Calculated properties

According to PBE, In2TiBr6 (#225) has a net spin moment of 0.0 Bohr magnetons per atom.